Simulation summary

Ta4NbW5 (P4/mmm) | PET-OMat-S (machine-learned potential) (remark: without LO-TO splitting) | highest Γ-point phonon frequency: 233 cm⁻¹
C5H5FBrN (P21/m, #11) | r²SCAN+D4 (remark: without LO-TO splitting) | highest Γ-point phonon frequency: 3254 cm⁻¹
Hg2Mg2SSe3 (P3m1) | PET-OMAD-S (machine-learned potential) (remark: without LO-TO splitting) | highest Γ-point phonon frequency: 302 cm⁻¹
RhFe4Ti5 (P4/mmm, #123) | DFT-PBEsol (remark: without LO-TO splitting) | highest Γ-point phonon frequency: 371 cm⁻¹
tetragonal calcium titanate perovskite, -0.75% uniaxial strain along [110] | DFT-HSE06 (remark: without LO-TO splitting) | highest Γ-point phonon frequency: 866 cm⁻¹
NbTa4C4 (I4/m, #87) | MACE-MPA-0 (machine-learned potential) (remark: without LO-TO splitting) | highest Γ-point phonon frequency: 636 cm⁻¹
CuAg (P4/mmm, #123) | BEEF-vdW (remark: without LO-TO splitting) | highest Γ-point phonon frequency: 184 cm⁻¹
NiMn4InSe8 (F-43m, #216) | DFT-PBEsol (remark: without LO-TO splitting) | highest Γ-point phonon frequency: 259 cm⁻¹
Cu2NdGeP (I4mm, #107) | PET-OMat-S (machine-learned potential) (remark: without LO-TO splitting) | highest Γ-point phonon frequency: 285 cm⁻¹
InAgSTe (R3m, #160) | DFT-HSE06 (remark: without LO-TO splitting) | highest Γ-point phonon frequency: 212 cm⁻¹
Ti4Si2SnPb (P2/m, #10) | DFT-HSE06 (remark: without LO-TO splitting) | highest Γ-point phonon frequency: 444 cm⁻¹
Li4Y3Ge4 (Immm, #71) | DFT-PBEsol (remark: without LO-TO splitting) | highest Γ-point phonon frequency: 482 cm⁻¹
AlNb3N (Cmcm, #63) | PET-MAD-S 1.6 (machine-learned potential) (remark: without LO-TO splitting) | highest Γ-point phonon frequency: 564 cm⁻¹
In8O8Te3S (P4/mmm) | MACE-MPA-0 (machine-learned potential) (remark: without LO-TO splitting) | highest Γ-point phonon frequency: 572 cm⁻¹
InCo6Fe5 (Immm, #71) | MACE-MPA-0 (machine-learned potential) (remark: without LO-TO splitting) | highest Γ-point phonon frequency: 267 cm⁻¹
PbAuLa (P63mc, #186), +2.25% shear strain between [1-100] and [0001] | DFT-PBEsol (remark: without LO-TO splitting) | highest Γ-point phonon frequency: 137 cm⁻¹
ZnCo3Ti2 (R-3m, #166) | DFT-r2SCAN (remark: without LO-TO splitting) | highest Γ-point phonon frequency: 417 cm⁻¹
Ru2CaSrO6 (C2/m, #12) | DFT-PBEsol (remark: without LO-TO splitting) | highest Γ-point phonon frequency: 656 cm⁻¹
Al4Pt5Rh (P4/mmm, #123) | MACE-MPA-0 (machine-learned potential) (remark: without LO-TO splitting) | highest Γ-point phonon frequency: 309 cm⁻¹
Tl4Sc4Te7Se (R3m, #160) | PET-OMAD-S (machine-learned potential) (remark: without LO-TO splitting) | highest Γ-point phonon frequency: 240 cm⁻¹
lanthanum diphosphide (Fm-3m, #225) | AM05 (remark: without LO-TO splitting) | highest Γ-point phonon frequency: 205 cm⁻¹
methane (I-43m, #217), at 1 GPa | rVV10 (remark: without LO-TO splitting) | highest Γ-point phonon frequency: 3079 cm⁻¹
Sn3Pb2Si3 (P3m1) | MACE-MPA-0 (machine-learned potential) (remark: without LO-TO splitting) | highest Γ-point phonon frequency: 292 cm⁻¹
Au2InSb (P4/mmm, #123) | SevenNet-l3i5 (machine-learned potential) (remark: without LO-TO splitting) | highest Γ-point phonon frequency: 118 cm⁻¹